Calculated properties

The reaction Si(NCO)4 → Si(NCO)3* + NCO* at a full inhibitor layer of butanethiol (bound by BuSH → C4H9S* + ½ H2; 5.9 per nm²), less one molecule per cell, on clean Mo(110) (A = 1.54 nm² per cell) was studied in r²SCAN+rVV10 (remark: the inhibitors move aside, over an unknown barrier), where its net Bader charge of the reacting Mo atom at the TS equals 0.30 e, its net Bader charge of the reacting Si atom at the TS equals 3.25 e and its net Bader charge of the reacting N atom at the TS equals -1.42 e.